Simulation summary

compound & symmetry & case & method & remark & result \\
\hline
GdIr2Ga2 & I4/mmm & +1% uniaxial strain along [001] & PBEsol+SOC & - & magnetization M 1.41 μB per atom \\
Mg₆TeS₅ & Cm, no. 8 & - & r2SCAN+D4 & doubtful: it includes the strain energy of another functional's geometry & mixing energy relative to MgTe and MgS in the F4̄3m structure 24.66 meV atom⁻¹ \\
AlIn₃As₂Sb₂ & P3m1, no. 156 & +1% uniaxial strain along [0001] & GAM & - & E_strain 0.744 meV atom⁻¹; σ (uniaxial, tension positive) 0.763 GPa \\
GaSF & R3m, no. 160 & at 8 GPa & HSE06+D3 & - & lattice constant a 3.543 Å; unit-cell edge length c 13.73 Å; crystal density 4.031 g/cc; mean distance to the closest neighbouring atom 1.916 Å; volume change -14.60 % \\
CaCsCO₃F & P6̄m2, no. 187 & - & r²SCAN & - & crystal density 3.701 g/cc; mean distance to the closest neighbouring atom 1.842 Å; lattice constant a 5.216 Å; unit-cell edge length c 4.799 Å; average of the 8 shortest interatomic distances from the Ca site 2.563 Å \\
NiZn2Si & I-4m2 & on the lattice of NiCu2Si & GGA-PBEsol & - & density of states within about 0.2 eV of the Fermi energy 0.440 states/eV per atom; mean carrier speed at the Fermi energy 5.550 10⁵ m/s; maximum atom-resolved spin moment 0.000 μB \\
ZnAg₂GeS₄ & Pc, no. 7 & - & GGA-PBEsol & - & volume 20.9 A^3/atom \\
Ga₂IClBr₄ & P1, no. 1 & - & PET-OMat-S+D3(BJ) (machine-learned potential) & - & wavenumber of the lowest-lying optical phonon at the Brillouin zone centre (negative if imaginary) 54.40 cm⁻¹ \\